Simulation summary

[SevenNet-0 (machine-learned potential)] cubic BaSnO3, K_Ba, 1 out of 8: ΔE_sub = 3.77 eV
[MACE-MPA-0 (machine-learned potential)] MgZn3S3Te (Amm2): B0 = 56 GPa